DFT results

When BaAg2VS4 (I222) is calculated with PBEsol, the bulk modulus K is 46 GPa.

When trigonal AuPt2 (P-3m1, #164) is calculated with PBEsol, the bulk modulus K is 247 GPa.

We ran PBEsol on zinc-blende MgTe and found that its bulk modulus K is 36 GPa.

We ran PBEsol on hexagonal CsNaSe (P-6m2, #187) and found that its bulk modulus K is 18 GPa.